Task: estimate the HSE06 result for YAcCs2Te4 (space group #44) (remark: doubtful: it includes the strain energy of another functional's geometry).
Answer: alloy formation enthalpy from the P63/mmc parent compounds CsAcTe2 and CsYTe2 14.30 meV/atom

Task: estimate the PBEsol result for YAc3Cs4Te8 (space group #12).
Answer: alloy formation enthalpy from the P63/mmc parent compounds CsAcTe2 and CsYTe2 10.88 meV/atom